Computed values

We ran r2SCAN-D4/SMD//B3LYP-D4 on Si–Si bond rupture in aqueous medium with F⁻ as the etching species (silicon represented by the cluster Si(SiH3)F2–SiH3) (plus 3 explicit H2O, etchant conc. 1 M, proceeding associatively) (remark: this method missed its lab check; no saddle was found, so a constrained structure stands in for it; in ωB97M-V/SMD it lies below a neighboring minimum, so is no barrier from that side) and found that its Gibbs energy of the first transition state relative to the separated reactants (Si-F forms, 25 °C) is 25.9 kJ/mol.
When the oxidation of the Si–Ge bond in the SiGe cluster model Si(SiH3)2(OH)-GeH3 by H2O2 in aqueous solution (explicit solvation by 3 extra waters, 1 molar etchant, oxidation in more than one elementary step) is calculated with r2SCAN-D4/SMD//B3LYP-D4 (remark: this method missed its lab check; in ωB97M-V/SMD it lies below a neighboring minimum, so is no barrier from that side), the Gibbs energy of the first transition state relative to the separated reactants (Si-O forms and H transfer, 25 °C) is 55.8 kJ/mol.
We ran ωB97M-V/SMD//B3LYP-D4 on the breaking of the germanium-germanium bond in Ge(GeH3)F2-GeH3 (a molecular model of germanium) by the OH⁻ ion in water (plus 3 explicit H2O, etchant conc. 1 M, proceeding associatively) (remark: this method missed its lab check; no saddle was found, so a constrained structure stands in for it; in ωB97M-V/SMD it lies below a neighboring minimum, so is no barrier from that side) and found that its Gibbs energy of the first transition state relative to the separated reactants (Ge-O forms, 25 °C) is 27.4 kJ/mol.
When Ge–H bond scission by OH⁻(aq) in the SiGe model cluster GeH(SiH3)F–H (plus 3 explicit H2O, etchant conc. 1 M, proceeding associatively) is calculated with PBE0-D3(BJ)/SMD//B3LYP-D4 (remark: this method missed its lab check; no saddle was found, so a constrained structure stands in for it), the Gibbs energy of the first transition state relative to the separated reactants (Ge-O forms, 25 °C) is 39.8 kJ/mol.